First-principles data

Q: What does r²SCAN give for neutral Al<sub>Ir</sub> in IrRh<sub>4</sub>Al<sub>5</sub> in No. 123 (40-atom cell)?
A: The DOS near E<sub>F</sub> (about ±0.4 eV) is 0.321 states/eV per atom.

Q: What does HSE06+D3(BJ) give for Pt<sub>2</sub>PdTe<sub>4</sub>Se<sub>2</sub> in No. 8?
A: The DOS near E<sub>F</sub> (about ±0.4 eV) is 0.268 states/eV per atom and the energy of mixing ΔE<sub>mix</sub> (reference states: Pt<sub>2</sub>PdTe<sub>6</sub> and Pt<sub>2</sub>PdSe<sub>6</sub>, both in space group P-31m) is 13.40 meV/atom.